crystal; case; method; remark; result
isolated Cl atom on suspended monolayer h-BN with one N monovacancy; the relaxed defect's two sides differ, and one is called the upper, where it lands from above; r²SCAN+rVV10; -; "ω_max of the guest (harmonic, fixed sheet) 361 1/cm; guest harmonic frequency ω (mode 2 in descending order, sheet held rigid) 155 1/cm; 3rd largest harmonic wavenumber from the guest-only partial Hessian (sheet fixed) 119 1/cm"
single Br atom interacting with a perfect free-standing monolayer of 1H-WSe2; at the transition state for passing through; r²SCAN+rVV10; "bonds of the sheet break open; new bonds form within the sheet; within the noise"; 3rd largest harmonic wavenumber from the guest-only partial Hessian (sheet fixed) 77 1/cm